1. Si solute at the Cu(111)∥BLG coincidence-lattice interface, one solute atom per 0.66 nm², matched at 12:13 surface cells, rotated by 16.1°, graphene strained by -1.5% and -1.5%: r²SCAN+rVV10 (remark: not checked against measurements; an idealized interface, with no sites tried inside the graphene) free-surface segregation energy from a substitutional site in bulk Cu (negative if bound) (solute on the graphene fracture surface) 4.67 eV
2. transition state of the gas-phase reaction Si(OCH3)3(CH2CH2CH3) + cyclo[NHSiH2NHSiH2] → Si(OCH3)2(CH2CH2CH3)(cyclo[NSiH2NHSiH2]) + CH3OH, singlet path; second reactant: a molecular model of a silazane ring of two Si; surface modeled: silicon nitride: ωB97X-D3(BJ) r(H–O) for the bond being formed 1.25 Å, Mayer bond order between the bond-forming H and O atoms 0.42